Computed values

Formula; Space group; Case; Theory; Remark; Result
AuPd3; Cmmm, orthorhombic; -; DFT (LDA); -; "density of states within about 0.2 eV of the Fermi energy 1.490 states/eV per atom; average electron speed at the Fermi level 2.767 10⁵ m/s"
ZrV2; P6/mmm; -; DFT (LDA); -; density of states within about 0.2 eV of the Fermi energy 1.628 states/eV per atom
Nb6MoCo; Pmmm, orthorhombic; -; DFT-r2SCAN; -; density of states within about 0.2 eV of the Fermi energy 0.721 states/eV per atom
Hf3Ta2N5; C2/m, monoclinic; -; rev-vdW-DF2; -; density of states within about 0.2 eV of the Fermi energy 0.296 states/eV per atom
TaMoRuIr5; Pmm2, orthorhombic; -; DFT-HSE06; -; density of states within about 0.2 eV of the Fermi energy 0.276 states/eV per atom
Hf5TaAg2; P-4m2, tetragonal; +2.4% uniaxial strain along [001], other dimensions held; r2SCAN+SOC; -; density of states within about 0.2 eV of the Fermi energy 0.882 states/eV per atom
Y3CoTe; P21/m, monoclinic; -; HSE12s; -; density of states within about 0.2 eV of the Fermi energy 0.393 states/eV per atom
V2CoGa; Immm, orthorhombic; +3.38% shear strain between [001] and [010]; optB86b-vdW; -; "density of states within about 0.2 eV of the Fermi energy 0.928 states/eV per atom; average electron speed at the Fermi level 2.482 10⁵ m/s"
HfNb2MoC4; C2/m, monoclinic; -; DFT-PBEsol; -; density of states within about 0.2 eV of the Fermi energy 0.416 states/eV per atom
rock-salt GaTe; Fm-3m; +1% uniaxial strain along [110]; LAK; -; "density of states within about 0.2 eV of the Fermi energy 0.424 states/eV per atom; average electron speed at the Fermi level 10.74 10⁵ m/s; strain energy per atom 0.426 meV per atom; uniaxial stress (+ tensile, − compressive) 0.653 GPa"
Ti3Ag; Pm-3m, cubic; -; DFT-r2SCAN; -; "density of states within about 0.2 eV of the Fermi energy 1.712 states/eV per atom; average electron speed at the Fermi level 1.618 10⁵ m/s"
Sc2Ir3Pb2; R3m, rhombohedral; on the lattice of Sc2Ir3Sn2; optB88-vdW; -; density of states within about 0.2 eV of the Fermi energy 0.375 states/eV per atom
Sc4AgCu2Zn; R-3m; -; DFT-PBEsol; -; "density of states within about 0.2 eV of the Fermi energy 0.772 states/eV per atom; arithmetic mean of the Voigt and Reuss shear moduli 39.05 GPa; Young's modulus (Voigt–Reuss–Hill average) 102.7 GPa; elastic stiffness coefficient c11 155.0 GPa; elastic stiffness coefficient c12 66.96 GPa; elastic stiffness coefficient c13 57.59 GPa"
VSn; P213; on the lattice of VGe; BEEF-vdW; -; density of states within about 0.2 eV of the Fermi energy 0.563 states/eV per atom
TiNb2Ru4Al; R-3m, rhombohedral; +2% biaxial strain in the (0001) plane; r2SCAN+D3(BJ)-ATM; -; "density of states within about 0.2 eV of the Fermi energy 0.433 states/eV per atom; strain energy per atom 14.74 meV per atom; ⟨σ∥⟩ (tension positive) 7.851 GPa"
Sb3AsSeS2; Cm, monoclinic; -; rev-vdW-DF2; doubtful; density of states within about 0.2 eV of the Fermi energy 0.134 states/eV per atom
tantalum phosphide (TaP); P63/mmc, hexagonal; -; DFT-r2SCAN; -; "density of states within about 0.2 eV of the Fermi energy 0.451 states/eV per atom; average electron speed at the Fermi level 5.534 10⁵ m/s; arithmetic mean of the Voigt and Reuss shear moduli 40.91 GPa; Young's modulus (Voigt–Reuss–Hill average) 113.0 GPa; elastic stiffness coefficient c11 224.9 GPa; elastic stiffness coefficient c12 194.5 GPa"
Ag3In4; R-3m; -; DFT-r2SCAN; doubtful: the k-mesh, or the interpolation on it, may be too coarse; density of states within about 0.2 eV of the Fermi energy 0.333 states/eV per atom
Cu3AuSn6; R-3m, rhombohedral; on the lattice of Pd3AuSn6; vdW-DF-C09; -; density of states within about 0.2 eV of the Fermi energy 0.446 states/eV per atom
Mg2Y3Tl; P-3m1, trigonal; -; DFT (LDA); -; density of states within about 0.2 eV of the Fermi energy 0.939 states/eV per atom
NiAgCuAl; Pmmm, orthorhombic; -; WC; -; "density of states within about 0.2 eV of the Fermi energy 0.427 states/eV per atom; average electron speed at the Fermi level 5.858 10⁵ m/s"
CoPtNiSi3; Pmm2, orthorhombic; -3.6% uniaxial strain along [100]; DFT-HSE06; -; density of states within about 0.2 eV of the Fermi energy 0.357 states/eV per atom
barium hexafluororhodate(IV) (BaRhF6); R-3m, rhombohedral; -; TM; -; "density of states within about 0.2 eV of the Fermi energy 0.688 states/eV per atom; degree of spin polarisation around EF -98.82 %; maximum site-projected spin moment 0.655 μ_B"
Ti3MoAl2; P4/mmm, tetragonal; at 8 GPa; DFT-PBEsol; -; density of states within about 0.2 eV of the Fermi energy 0.634 states/eV per atom